Computed values

DFT-r2SCAN predicts that tetragonal manganese ruthenium silicide (MnRuSi2) in P4/mmm has an interband part of Im ε(ω) at a photon energy of 0.5 eV of 9.3, an interband part of Im ε(ω) at a photon energy of 0.75 eV of 8.7, an interband part of Im ε(ω) at a photon energy of 1 eV of 13, an interband part of Im ε(ω) at a photon energy of 1.25 eV of 7.7, an interband part of Im ε(ω) at a photon energy of 1.5 eV of 6.7 and an interband part of Im ε(ω) at a photon energy of 2 eV of 9.4.
r²SCAN+U shifted to the HSE06 gap predicts that monoclinic lithium cobalt chromium oxide (LiCoCrO4) in C2/c has a refractive index (589 nm, 55° from c) of 2.89, a principal refractive index at 589 nm (11° from a) of 3.29 and a refractive index along the b axis at 589 nm of 3.41.
DFT-r2SCAN gives hexagonal intermetallic Pd2Zn3In in P6/mmm a zz component of the Pd electric-field-gradient tensor in its principal axis system of 1.30 ×10²¹ V/m², an asymmetry parameter of the electric field gradient at Pd of 0.00, an abs(CQ) for Pd of 20.7 MHz, a frequency of the uppermost Pd NQR line of 6.21 MHz, a zz component of the Zn electric-field-gradient tensor in its principal axis system of 8.34 ×10²¹ V/m² and an asymmetry parameter of the electric field gradient at Zn of 0.04.
r²SCAN with spin–orbit coupling predicts that rhombohedral intermetallic Y3MnAu5 in R-3 has an anisotropy constant K of 0.70 MJ/m³ and a MCA energy of 0.83 meV per magnetic atom.
DFT-r2SCAN predicts that orthorhombic tantalum tin antimonide (TaSnSb) in Fddd has a colour parameter L* of 78, a CIELAB a* of -1, a CIELAB b* (+ yellow, − blue) of 1 and a C* value in CIELAB color space of 2.
DFT-r2SCAN predicts that monoclinic Bi3Ba4SbO12 in C2/m has an energy above the hull (EAH) of 2 meV atom⁻¹, an atomisation energy per atom of 4.69 eV per atom, a D_calc of 7.66 g/cm^3 and a ΔHf (incl. SOC) of -2.036 eV per atom.
r²SCAN+U gives triclinic V2P3O11 in P-1 an occupation n_3d per V atom of 3.0, an occupied V 3d band centre relative to the VBM of -3.45 eV, an occupation n_3p per P atom of 1.0, an occupied P 3p band centre relative to the VBM of -7.09 eV, an occupation n_2p per O atom of 5.0 and an occupied O 2p band centre relative to the VBM of -4.81 eV.
r²SCAN with spin–orbit coupling gives monoclinic K2PoCl8 in C2/m a valence-band spin splitting Δv of 0.00 meV, a spin-splitting coefficient αVB of 0.00 eV Å, a conduction-band spin splitting of 0.00 meV and a conduction-band spin-splitting constant α of 0.00 eV Å.
DFT-r2SCAN predicts that tetragonal titanium cobalt gallium boride (Ti2Co5GaB2) in P4/mbm has an abs(CQ) for Ga of 12.7 MHz, a frequency of the uppermost Ga NQR line of 6.34 MHz, a zz component of the B electric-field-gradient tensor in its principal axis system of -0.28 ×10²¹ V/m², an asymmetry parameter of the electric field gradient at B of 0.70, an abs(CQ) for B of 0.271 MHz and a frequency of the uppermost B NQR line of 0.146 MHz.
r²SCAN+rVV10 predicts that C2H5N9O in P21/c has an electron effective mass of 9.20 m0.
DFT-r2SCAN gives orthorhombic hafnium vanadium phosphide (Hf3V4P4) in Immm a bare intraband plasma frequency ħω_p of 2.47 eV, a lowest of the three principal unscreened plasma energies of 2.26 eV, a lowest-energy plasmon of 20.55 eV, an absorptance averaged over the solar spectrum in the opaque limit of 43 %, a visible light transmission (VLT) through a 10 nm film of 21 % and a hyperbolic bandwidth of 0.00 eV.
DFT-r2SCAN gives LaNi2GaGe in P4/nmm an elastic tensor component C11 of 186 GPa, an elastic tensor component C12 of 60.0 GPa, an elastic tensor component C13 of 102 GPa, an elastic tensor component C33 of 147 GPa, an elastic tensor component C44 of 45.8 GPa and an elastic tensor component C66 of 19.4 GPa.